Computed values

Crystal & Space group & Case & Method & Remark & Result \\
\hline
BPdPt & P2/m & +2.25% biaxial strain in the (001) plane & HSE & - & average DOS within approximately ±0.2 eV of the Fermi level 0.224 states/eV per atom; elastic strain energy 6.964 meV atom⁻¹; average in-plane normal stress (+ tensile, − compressive) 3.744 GPa \\
CoMoRh$_2$ & Cmcm & - & r²SCAN & - & average DOS within approximately ±0.2 eV of the Fermi level 0.542 states/eV per atom; spin polarisation near the Fermi level 8.56 %; maximum spin magnetic moment on a single atom 1.513 μB \\
eta-AuSn$_4$ & Ccce & - & DFT-LDA & - & average DOS within approximately ±0.2 eV of the Fermi level 0.430 states/eV per atom \\
Sn5Pb2Si3 & Imm2 & +0.5% biaxial strain in the (001) plane & r²SCAN & - & average DOS within approximately ±0.2 eV of the Fermi level 0.153 states/eV per atom \\
CuInLi$_2$ & F$\bar{4}$3m & on the lattice of Li2AgIn & WC & - & average DOS within approximately ±0.2 eV of the Fermi level 0.354 states/eV per atom; average v$_F$ 9.347 10⁵ m/s \\
NbO$_4$Ti & I$\bar{4}$m2 & - & SCAN & - & average DOS within approximately ±0.2 eV of the Fermi level 0.429 states/eV per atom; spin polarisation near the Fermi level 75.18 %; maximum spin magnetic moment on a single atom 0.491 μB \\
TiIr2Ga & I4/mmm & -3% uniaxial strain along [001], other dimensions held & r²SCAN & - & average DOS within approximately ±0.2 eV of the Fermi level 0.230 states/eV per atom; average v$_F$ 7.428 10⁵ m/s; elastic strain energy 15.95 meV atom⁻¹; uniaxial stress (tension positive) -12.40 GPa \\
Ca$_3$LaTe$_4$ & Cmmm & on the lattice of Ca3LaSe4 & r2SCAN-L & - & average DOS within approximately ±0.2 eV of the Fermi level 0.239 states/eV per atom \\
CdNRhSr$_2$ & P4/mmm & +2% uniaxial strain along [001] & HSE & - & average DOS within approximately ±0.2 eV of the Fermi level 0.263 states/eV per atom \\
CoPd2PtTe6 & R-3 & at 1 GPa & SOGGA & - & average DOS within approximately ±0.2 eV of the Fermi level 0.466 states/eV per atom \\
Co2S & Cmcm & at 2 GPa & vdW-DF & - & average DOS within approximately ±0.2 eV of the Fermi level 0.936 states/eV per atom \\
AgAl$_5$CuNi & P3m1 & - & r²SCAN & - & average DOS within approximately ±0.2 eV of the Fermi level 0.237 states/eV per atom \\
Ca$_2$Ir$_3$Pb & R$\bar{3}$m & - & WC & - & average DOS within approximately ±0.2 eV of the Fermi level 0.928 states/eV per atom \\
B2 CoGa & Pm$\bar{3}$m & -1.5% biaxial strain in the (111) plane & r2SCAN+rVV10 & - & average DOS within approximately ±0.2 eV of the Fermi level 0.590 states/eV per atom; average v$_F$ 2.712 10⁵ m/s; elastic strain energy 6.838 meV atom⁻¹; average in-plane normal stress (+ tensile, − compressive) -6.622 GPa \\
BiLuO$_2$ & R$\bar{3}$m & - & OFR2 & - & average DOS within approximately ±0.2 eV of the Fermi level 0.125 states/eV per atom \\
Sc6In2ON & P4/mmm & - & BLYP & - & average DOS within approximately ±0.2 eV of the Fermi level 0.614 states/eV per atom \\
B$_2$BaPt$_2$ & I4/mmm & - & r²SCAN & - & average DOS within approximately ±0.2 eV of the Fermi level 0.269 states/eV per atom \\
Ag$_2$IrSc$_4$Zn & R$\bar{3}$m & at 4 GPa & GGA-PBEsol & - & average DOS within approximately ±0.2 eV of the Fermi level 0.706 states/eV per atom \\
B$_6$LaY$_2$ & R$\bar{3}$m & +2% biaxial strain in the (0001) plane & WC & - & average DOS within approximately ±0.2 eV of the Fermi level 0.418 states/eV per atom \\
Mn2FePd6 & Fmmm & +1.5% shear strain between [100] and [010] & WC & not the ground state & average DOS within approximately ±0.2 eV of the Fermi level 0.845 states/eV per atom; spin polarisation near the Fermi level -28.08 %; maximum spin magnetic moment on a single atom 3.631 μB \\
Ag$_2$In$_3$Ni & P3m1 & - & r²SCAN & - & average DOS within approximately ±0.2 eV of the Fermi level 0.377 states/eV per atom \\
BaPPt$_2$ & I4$_1$/amd & +4.5% biaxial strain in the (110) plane & DFT-LDA & - & average DOS within approximately ±0.2 eV of the Fermi level 0.336 states/eV per atom; elastic strain energy 39.43 meV atom⁻¹; average in-plane normal stress (+ tensile, − compressive) 5.598 GPa \\
AlInSc$_4$Si$_4$ & P4/m & +4.5% shear strain between [110] and [001] & GGA-PBEsol & - & average DOS within approximately ±0.2 eV of the Fermi level 0.362 states/eV per atom; elastic strain energy 10.48 meV atom⁻¹; shearing stress (τ) 4.239 GPa \\
Ni3In & P63/mmc & +1.5% biaxial strain in the (0001) plane & r²SCAN & - & average DOS within approximately ±0.2 eV of the Fermi level 0.815 states/eV per atom; spin polarisation near the Fermi level -58.93 %; maximum spin magnetic moment on a single atom 0.296 μB \\